First-principles data

formula; symmetry; case; method; remark; result
PZT 50/50; Pmm2, orthorhombic; N dopant on an O site (next to 2 Zr), 8.33% N; PBE; doubtful; maximum atom-resolved spin moment 0.215 μB
Hf4CN3; Cmmm; neutral C-on-N antisite (site 2 of 2), 32-atom cell, from the pure elements; PET-MAD-S 1.6 (machine-learned potential); -; ΔE_f 1.29 eV
SnPbGe2; P3m1; (11-20) surface, 8.9 Å film; PBE+D3; -; ionization potential 4.51 eV
SnGeSi2O8; C2, monoclinic; -; rigid-ion Morse (force field); -; B_0 5 GPa
Ge5SnN8; Pm, monoclinic; neutral Ge-site vacancy (site 1 of 5), 28-atom cell; AM05; -; "net μ_spin per cell 4 μB; maximum atom-resolved spin moment 0.955 μB"
C15 CaPt2; Fd-3m; neutral B interstitial, 24-atom cell; PBE; -; largest atomic shift in the host crystal 0.493 Å
NiSn4; Ccce, orthorhombic; -; PET-OMat-S (machine-learned potential); -; E_f -0.11 eV/atom
Ru2P; Fm-3m; Ni substituting for Ru, 1 in 16; PBEsol; -; density of electronic states g(E) within roughly 0.4 eV on either side of the Fermi level 1.062 states/eV per atom
WMo2; Fmmm, orthorhombic; (001) face, 13.4 Å film; PBEsol; -; density of electronic states g(E) within roughly 0.2 eV on either side of the Fermi level 0.758 states/eV per atom
Zr2GeSiO8; I-4, tetragonal; neutral Si self-interstitial, 24-atom cell, from the pure elements; PBE; -; ΔE_f 4.70 eV
thortveitite-type In2Ge2O7; C2/m; (110) surface, 5.3 Å film; PET-OMat-S (machine-learned potential); -; surface energy σ 0.83 J/m2
Pt2SSe3; Pm; Ga substituting for Pt (next to 2 S and 4 Se), 1 in 8; rev-vdW-DF2; -; "a-axis lattice constant 5.023 Å; unit-cell edge length b 3.730 Å; c-axis length 6.441 Å; avg. dopant–NN distance (6 neighbors) 2.561 Å; per-atom volume change ΔV/V_0 0.665 %"
Y2TaSbO8; P2, monoclinic; -; PBE; -; "ρ 6.609 g/cc; mean nearest-neighbor separation 2.004 Å; a-axis lattice constant 5.154 Å; unit-cell edge length b 5.593 Å; c-axis length 5.338 Å; lattice angle β of the conventional cell 96.47 deg"
W5Mo2; Fmmm, orthorhombic; (100) face, 7.9 Å film; PBEsol; -; density of electronic states g(E) within roughly 0.2 eV on either side of the Fermi level 0.954 states/eV per atom
Na2WO4; Fd-3m; Mo substituting for W, 1 in 4; r2SCAN; doubtful: it includes the strain energy of another functional's geometry; ΔE_sub 0.29 eV
Al3Sb2P; I-4m2, tetragonal; (100) face, 4.2 Å film; PBE; -; ionization potential 4.98 eV